DFT results

| formula | symmetry | case | theory | remark | result |
|---|---|---|---|---|---|
| Co5 Ru1 Ta1 Ti1 | Pmm2 | +2% biaxial strain in the (100) plane, other dimensions held | GGA-PBEsol | - | density of states within about 0.2 eV of the Fermi level 1.217 states/eV per atom; energy relative to the unstrained cell 15.68 meV/atom; mean in-plane stress, positive in tension 10.51 GPa |
| thallium bismuth telluride | R-3m | - | HSE06@PBE | - | calculated smallest direct gap 0.723 eV |
| titanium oxybromide | - | 2D sheet | r2SCAN+rVV10 | - | work function 4.8 eV |
| Ga6 S1 Se5 | - | 2D sheet | PBE0@PBE | doubtful | electron affinity 3.0 eV |
| GeSi2O6 | C222 | +1% biaxial strain in the (100) plane | GGA-PBEsol | - | calculated smallest direct gap 4.539 eV |
| PtNiSe2 | R3m | - | PBE+D3(BJ) | - | density of states within about 0.2 eV of the Fermi level 0.568 states/eV per atom; mean Fermi velocity 5.739 10⁵ m/s |
| RbAgO | I4/mmm | - | PBEsol+D3 | - | calculated band gap 1.4 eV |
| Be12 Ta1 | I4/mmm | +3% biaxial strain in the (100) plane | CHGNet 0.3.0 (machine-learned potential) | - | energy relative to the unstrained cell 8.406 meV/atom; mean in-plane stress, positive in tension 5.062 GPa |
| CuAu-ordered AlGaAs2 | P-4m2 | - | PBE0@PBE | - | calculated band gap 2.2 eV |
| SnGeSi | Pmm2 | -1.5% uniaxial strain along [001] | r2SCAN meta-GGA | - | lattice constant a 4.157 Å; lattice constant b 4.188 Å; lattice constant c 17.49 Å; density 4.787 g/cm³; mean distance to the nearest neighbour 2.507 Å; shortest distance from Si to its first shell of neighbours 2.422 Å |
| C1 Ge1 O8 Si2 | P3 | - | DFT-LDA | - | calculated smallest direct gap 4.003 eV |
| Ga1 In2 O6 Sc1 | R3 | - | GGA-PBE | - | lattice constant a 5.394 Å; lattice constant c 14.35 Å; density 6.066 g/cm³; mean distance to the nearest neighbour 2.066 Å |
| Br1 Re3 Se2 Te2 | - | 2D sheet, +0.5% biaxial strain in its plane | HSE06@PBE | - | calculated smallest direct gap 1.753 eV |
| C2 Ge1 Si3 | Cc | +2.4% biaxial strain in the (001) plane | r2SCAN meta-GGA | - | energy relative to the unstrained cell 18.76 meV/atom; mean in-plane stress, positive in tension 9.077 GPa |
| Sc2Os2O7 | Fd-3m | - | SevenNet-0 (machine-learned potential) | - | longitudinal speed of sound in a polycrystal 6.213 km/s; transverse speed of sound in a polycrystal 3.019 km/s; elastic Debye temperature 450.7 K |
| As1 F1 Rb4 | R-3m | - | SevenNet-0 (machine-learned potential) | - | lowest optical phonon at the zone centre (negative if imaginary) -119.4 cm⁻¹ |